DFT results

Sr4Ti3O10 in the Ruddlesden-Popper structure with 4 substitutional Ca on the Sr sublattice per 2-formula-unit cell (lowest arrangement found, stress-free, space group Aea2, the ideal Ruddlesden-Popper cell's axes a ≤ b, single domain at 0 K and fixed strain) was studied in r2SCAN+rVV10 with PBEsol's Born charges and ε∞ (remark: this method missed its lab check; the Ruddlesden-Popper cell can't hold tilts that may lower it; seems to include a switch that may be irreversible; the cell is polar, so this may be a frozen ferroelectric's response), where its b-axis relative permittivity between −1 and +1 MV/cm equals 193, its polarisation response to a 1 MV/cm field along b, in the less polarisable sense equals 8.92 μC/cm2, its charged energy density for a b-axis field of 1 MV/cm with the dielectrically stiffer polarity equals 3.95 J/cm³, its induced polarization ΔP at E = 1 MV/cm in the more polarizable sense of b equals 25.11 μC/cm2 and its energy storage density at 1 MV/cm along b, in the softer direction equals 3.91 J/cm³. a 4-layer stack of BN in Ab Bc Ab Bc stacking (notation starts at the bottom, capitals mark anions, subject to a perpendicular field D/ε0, positive when directed upward, structure kept fixed) was studied in HSE06 on r2SCAN+rVV10 geometries (remark: not checked against measurements), where its calculated band gap under an applied electric field of 0 V/nm equals 5.678 eV.